Simulation summary

Compound  Symmetry  System  Method  Result  measured
zinc-blende indium mononitride  -  -  DFT-PBE  S-wave velocity of the polycrystalline material 2.798 km/s; Debye temperature ΘD from the average sound velocity 367.4 K  InN (P63mc): Debye temperature = 674 K (300 K)
Y2AlBN4  No. 8  at a pressure of 10 GPa  DFT-r2SCAN  unit cell dimension a 10.72 Å; b lattice parameter 3.282 Å; lattice parameter c 6.127 Å; crystallographic density Dx 4.647 g cm⁻³; mean distance to the closest neighbouring atom 1.764 Å; distance from yttrium to the closest atom in its first coordination shell 2.134 Å  -
zinc-blende GaN  F-43m  -  DFT-HSE06  computed lowest direct bandgap 2.597 eV  band gap = 3.3 eV (cubic)
InAlN2  P4/mmm  -  PET-OMat-S (machine-learned potential)  heat of formation -0.23 eV/atom  -